Computed values

## reaction Ir(C2H4)2Cp(g) + 18 HCOOH(g) → Ir(s) + 27 CO(g) + 31/2 H2(g) + 9 H2O(g)
r²SCAN+rVV10//rev-vdW-DF2 results
remark: this method missed its lab check, putting depositions too far uphill
ΔE_elec of reaction: 30.40 eV
free energy of reaction, ΔGr, at 200 °C and a partial pressure of 1 bar for each gas: 3.91 eV
free energy of reaction, ΔGr, at 300 °C and a partial pressure of 1 bar for each gas: -0.64 eV
free energy of reaction, ΔGr, at 400 °C and a partial pressure of 1 bar for each gas: -5.22 eV